Calculated properties

[hybrid DFT (HSE06)] LaHfNbO₆ [P3̄1c, #163]: computed band-gap energy = 5.4 eV
[DFT (r2SCAN)] Pt₂Cu₅Ge [Pbam, #55]: computed band-gap energy = 0.0 eV